Simulation summary

Calculations on CaB2Se4 in I4/m, no. 87 with DFT-PBEsol yield an elastic constant C13 of 3.94 GPa, an elastic constant C33 of 111.5 GPa, an elastic constant C44 of 3.43 GPa and a Poisson's ratio from the Hill-averaged bulk and shear moduli of 0.311.
Calculations on MnPd2Pt9 in P4/mmm, no. 123 (at the lattice parameters of MnCo2Pt9) with DFT-r2SCAN yield an elastic constant C13 of 243.9 GPa, an elastic constant C33 of 357.2 GPa, an elastic constant C44 of 106.8 GPa, a largest local magnetic moment (spin contribution) of 4.093 μB, a Poisson's ratio from the Hill-averaged bulk and shear moduli of 0.367 and a vL (polycrystal) of 4.540 km s⁻¹.
Calculations on bct In with optB88-vdW yield an elastic constant C13 of 29.86 GPa, an elastic constant C33 of 30.65 GPa, an elastic constant C44 of 4.30 GPa and a Poisson's ratio from the Hill-averaged bulk and shear moduli of 0.454. As measured, it has a C13 of 40.5 GPa (single crystal, 293 K), a C33 of 44.4 GPa (single crystal, 293 K), a C44 of 6.51 GPa (tetragonal, single crystal, 300 K, adiabatic) and a Poisson's ratio of 0.45 (298 K).
With DFT-HSE06, we obtain for BaPbO2 in P4/mmm, no. 123 an elastic constant C13 of 54.63 GPa, an elastic constant C33 of 156.7 GPa, an elastic constant C44 of 38.16 GPa, a Poisson's ratio from the Hill-averaged bulk and shear moduli of 0.296, a vL (polycrystal) of 4.158 km s⁻¹ and an aggregate shear-wave velocity VS of 2.239 km s⁻¹.
Calculations on Sc2HfIn in P4/mmm, no. 123 with DFT-r2SCAN yield an elastic constant C13 of 68.80 GPa, an elastic constant C33 of 93.65 GPa, an elastic constant C44 of 82.92 GPa, a Poisson's ratio from the Hill-averaged bulk and shear moduli of 0.254, a vL (polycrystal) of 4.479 km s⁻¹ and an aggregate shear-wave velocity VS of 2.572 km s⁻¹.
With DFT-r2SCAN, we obtain for Mo3Co2Cu3 in R32 (on the lattice of Mo3Rh2Cu3) an elastic constant C13 of 89.77 GPa, an elastic constant C33 of 318.5 GPa, an elastic constant C44 of 30.67 GPa, a largest local magnetic moment (spin contribution) of 1.506 μB, a Poisson's ratio from the Hill-averaged bulk and shear moduli of 0.337 and a vL (polycrystal) of 4.837 km s⁻¹.
Calculations on In2CrO6 in I-42m with DFT-r2SCAN yield an elastic constant C13 of 113.4 GPa, an elastic constant C33 of 239.0 GPa, an elastic constant C44 of 35.70 GPa, a Poisson's ratio from the Hill-averaged bulk and shear moduli of 0.357, a vL (polycrystal) of 6.228 km s⁻¹ and an aggregate shear-wave velocity VS of 2.935 km s⁻¹.
Calculations on SrAt2 in P-3m1, no. 164 with r2SCAN+D3(BJ) yield an elastic constant C13 of 6.84 GPa, an elastic constant C33 of 15.63 GPa, an elastic constant C44 of 4.85 GPa and a Poisson's ratio from the Hill-averaged bulk and shear moduli of 0.279.